DFT results

## Al4Ti3C6 (space group R-3m), neutral Al-on-Ti antisite (site 1 of 2), 52-atom cell
BEEF-vdW results
density of states within about 0.4 eV of the Fermi level: 0.189 states/eV per atom

## Sc6Au5Ga(010) surface (space group No. 65), 7.1 Å thick
r2SCAN+SOC results
remark: doubtful: it includes the strain energy of another functional's geometry
surface energy: 1.22 J/m2

## L12 VRh3, cobalt dopant on a vanadium site, on 1 of 8 sublattice sites
AM05 results
density of states within about 0.4 eV of the Fermi level: 0.886 states/eV per atom
spin polarisation near the Fermi level: -5.15 %
net spin moment of the cell: 3.716 μB
largest spin moment on one atom: 2.051 μB

## Hf3ZrS8 (space group R-3m)
SevenNet-l3i5+D3(BJ) (machine-learned potential) results
energy of mixing from HfS2 and ZrS2 in the R-3m structure: 0.800 meV/atom

## Rb2ScInCl6 (space group No. 148), neutral chlorine vacancy, supercell size: 30 atoms
r2SCAN0 results
calculated widest gap near the Fermi level: 2.486 eV
calculated gap between filled and empty levels: 2.467 eV
net spin moment of the cell: 1 μB
largest spin moment on one atom: 0.233 μB

## Pt2Ni (space group I4/mmm), (100) surface, 4.1 Å film
N12 results
remark: doubtful: it includes the strain energy of another functional's geometry
surface energy: 2.21 J/m2

## Fe2PtPdNi8 (space group P4/mmm), neutral Ni vacancy (site 3 of 3), 48-atom cell
DFT-r2SCAN results
mean outward shift of the defect site's first shell of neighbours: -0.021 Å
largest shift of a host atom: 0.080 Å

## MgY2GeO6(11-20) surface (space group No. 148), 5.4 Å thick
DFT-PBEsol results
surface energy: 1.12 J/m2

## Y4Ag3Zn(110) surface (space group No. 123), 7.5 Å thick
DFT-HSE06 results
remark: doubtful: it includes the strain energy of another functional's geometry
surface energy: 1.10 J/m2

## CoPd2 (space group C2/m), (001) surface, 11.9 Å film
DFT-HSE06 results
calculated band gap: 0.00 eV

## RbKNaSb (space group No. 216)
r2SCAN0 results
calculated widest gap near the Fermi level: 2.348 eV
calculated gap between filled and empty levels: 2.348 eV

## LiCaCoH6 (space group No. 216)
DFT-PBEsol results
Poisson's ratio (Hill average): 0.240
longitudinal speed of sound in a polycrystal: 6.121 km/s
transverse speed of sound in a polycrystal: 3.581 km/s
elastic Debye temperature: 582.9 K

## Rb2Li4SbBi (space group No. 25), neutral rubidium self-interstitial, supercell size: 32 atoms
BEEF-vdW results
calculated widest gap near the Fermi level: 0.600 eV
calculated gap between filled and empty levels: 0.000 eV

## AlBNP (space group No. 156), silicon dopant on a boron site, on 1 of 9 sublattice sites
DFT-HSE06 results
remark: doubtful
net spin moment of the cell: 0.250 μB
largest spin moment on one atom: 0.007 μB

## LaNi3Si2 (space group P63/mmc)
DFT-HSE06 results
calculated band gap: 0.00 eV

## Cs2PbPdCl6 (space group No. 225), platinum dopant on a palladium site, on 1 of 4 sublattice sites
rMS-RPBEl results
density of states within about 0.4 eV of the Fermi level: 0.363 states/eV per atom

## MoSi2-type Ti2Pd (space group No. 139), yttrium dopant on a palladium site, on 1 of 9 sublattice sites
DFT-HSE06 results
remark: doubtful: it includes the strain energy of another functional's geometry
substitution energy: 3.84 eV

## tetragonal WO3 (space group P4/ncc), Te substituting for W, 1 in 8
DFT-PBEsol results
lattice constant a: 5.275 Å
lattice constant c: 7.691 Å
mean distance from the doped site to its 5 nearest neighbours: 1.905 Å
change in volume per atom: -1.299 %

## K2Cd2STe2 (space group C2/m), Se substituting for S, 1 in 4
DFT-PBEsol results
substitution energy: 0.23 eV

## Ga7P6As (space group R3), neutral Ga vacancy (site 2 of 3), 28-atom cell
DFT-PBEsol results
calculated widest gap near the Fermi level: 1.278 eV
calculated gap between filled and empty levels: 0.000 eV

## HfZr3Se4Te4 (space group No. 8)
DFT (LDA) results
density of states within about 0.4 eV of the Fermi level: 0.246 states/eV per atom

## Co2PtPd (space group No. 123)
DFT-PBEsol results
lattice constant a: 2.646 Å
lattice constant c: 14.66 Å

## Ti3Ni3GeSi2 (space group No. 189)
MACE-MPA-0 (machine-learned potential) results
formation energy: -0.74 eV/atom

## Co2Ru4Ge2Si (space group Amm2)
PET-OMat-S (machine-learned potential) results
formation energy: -0.11 eV/atom